Simulation summary

AuCuRb2C4 (Pmmm), 1 GPa; MACE-MPA-0 (machine-learned potential) (remark: without LO-TO splitting); highest-frequency Γ mode without LO–TO splitting 2011 1/cm
Ta3Ti3C4Si2 (P3m1); PET-OMAD-S (machine-learned potential) (remark: without LO-TO splitting); highest-frequency Γ mode without LO–TO splitting 669 1/cm